Calculated properties

Compound, Symmetry, Method, Strontium electric field gradient (Vzz) [×10²¹ V/m²], Strontium electric field gradient (EFG) asymmetry parameter, Unsigned quadrupole coupling constant (QCC) of Sr [MHz], max. NQR freq. (Sr) [MHz], Thorium electric field gradient (Vzz) [×10²¹ V/m²], Thorium electric field gradient (EFG) asymmetry parameter
Na₂SrThS₄, P2/m, r2SCAN+rVV10, 3.27, 0.37, 24.1, 3.97, 18.3, 0.91